C20H18Cr (space group P21/c, No. 14) / r2SCAN+rVV10 / electric field gradient (EFG) Vzz at chromium nuclei: -4.43 ×10²¹ V/m² / asymmetry parameter of the electric field gradient at Cr: 0.39 / magnitude of the Cr quadrupole coupling constant: 16.1 MHz / maximum chromium nuclear quadrupole resonance (NQR) frequency: 8.24 MHz